PET-MAD-S 1.6+D3(BJ) (machine-learned potential) gives BaSiN2 in No. 160 a lowest optical phonon at the zone centre (negative if imaginary) of 118.8 cm⁻¹.

PBE gives HfSiO4 in No. 65 (+1.2% biaxial strain parallel to (100)) a lowest optical phonon at the zone centre (negative if imaginary) of 143.9 cm⁻¹, a mean electronic relative permittivity of 4.309 and a long-wavelength refractive index (mean over directions) of 2.076. Experiment gives unstrained HfSiO4 (phase not stated) an electronic permittivity of 3.8.

optB88-vdW gives PtNiAl2 in P4/mmm (+3.38% shear strain between [010] and [001]) a lowest optical phonon at the zone centre (negative if imaginary) of 88.45 cm⁻¹.

r²SCAN gives ordered AlAs0.5Sb0.5 in No. 160 (-1% strain applied along the [11-20] axis) a lowest optical phonon at the zone centre (negative if imaginary) of 64.14 cm⁻¹.

MACE-MPA-0 (machine-learned potential) gives Ce2YLuO6 in Pm a lowest optical phonon at the zone centre (negative if imaginary) of 64.69 cm⁻¹.

r²SCAN predicts that ordered Ge0.5Si0.5O2 in No. 3 (-1.5% strain applied along the [001] axis) has a lowest optical phonon at the zone centre (negative if imaginary) of 65.61 cm⁻¹, a mean electronic relative permittivity of 2.651 and a long-wavelength refractive index (mean over directions) of 1.628.

PET-MAD-S 1.6+D3(BJ) (machine-learned potential) gives PbZnGeSe4 in I-4 a lowest optical phonon at the zone centre (negative if imaginary) of 39.00 cm⁻¹.

r²SCAN gives CaKCO3F in No. 187 a lowest optical phonon at the zone centre (negative if imaginary) of 122.0 cm⁻¹, a mean electronic relative permittivity of 2.331, a long-wavelength refractive index (mean over directions) of 1.527 and a birefringence (extraordinary less ordinary index) of -0.116.

PBEsol predicts that Cd2MgPAs in No. 156 (+2.4% strain applied along the [11-20] axis) has a lowest optical phonon at the zone centre (negative if imaginary) of 69.04 cm⁻¹.

PBE gives CoRh in No. 187 a lowest optical phonon at the zone centre (negative if imaginary) of 148.8 cm⁻¹.

GFN1-xTB (tight binding) gives hcp Cu (+3% strain applied along the [11-20] axis) a lowest optical phonon at the zone centre (negative if imaginary) of 64.80 cm⁻¹.

r²SCAN+D4 gives AlGaMgSe4 in No. 82 a lowest optical phonon at the zone centre (negative if imaginary) of 83.68 cm⁻¹, a mean electronic relative permittivity of 5.396, a long-wavelength refractive index (mean over directions) of 2.323 and a birefringence (extraordinary less ordinary index) of 0.054.

PET-MAD-S 1.6 (machine-learned potential) predicts that a sheet of ordered Sn0.5Ge0.5Te (remark: doubtful: it relaxed to a cell whose proportions differ from the given one's by over 8%) has a lowest optical phonon at the zone centre (negative if imaginary) of 48.25 cm⁻¹.

Tersoff (force field) gives GeSi7 in Pmm2 (at 1 GPa) a lowest optical phonon at the zone centre (negative if imaginary) of 136.7 cm⁻¹.

PET-MAD-S 1.6+D3(BJ) (machine-learned potential) gives BeHg3Zn2Se6 in Cm a lowest optical phonon at the zone centre (negative if imaginary) of 10.90 cm⁻¹.

MACE-MPA-0+D3(BJ) (machine-learned potential) gives ordered Sn0.5Si0.5O2 in No. 65 (at 8 GPa) a lowest optical phonon at the zone centre (negative if imaginary) of 109.2 cm⁻¹.

PBE+D3(BJ) predicts that CuSnO2 in No. 99 has a lowest optical phonon at the zone centre (negative if imaginary) of 147.5 cm⁻¹.

optB86b-vdW predicts that rutile HfO2 in P42/mnm has a lowest optical phonon at the zone centre (negative if imaginary) of 95.69 cm⁻¹.

PBEsol predicts that ordered In0.5Ga0.5Se in No. 23 has a lowest optical phonon at the zone centre (negative if imaginary) of -54.61 cm⁻¹.

MACE-MPA-0 (machine-learned potential) gives AgLi7O4 in R-3m a lowest optical phonon at the zone centre (negative if imaginary) of -89.77 cm⁻¹.

PBE predicts that MnFe2 in P-3m1 (-1.5% biaxial strain in the (0001) plane) has a lowest optical phonon at the zone centre (negative if imaginary) of 152.8 cm⁻¹.

MACE-MPA-0 (machine-learned potential) gives matlockite-type LaOCl a lowest optical phonon at the zone centre (negative if imaginary) of 94.47 cm⁻¹.

LDA predicts that SnSi7 in P-43m (+1% biaxial strain in the (001) plane, other dimensions held) has a lowest optical phonon at the zone centre (negative if imaginary) of 95.94 cm⁻¹.

SevenNet-l3i5 (machine-learned potential) gives TaVSi4 in No. 38 a lowest optical phonon at the zone centre (negative if imaginary) of 74.92 cm⁻¹.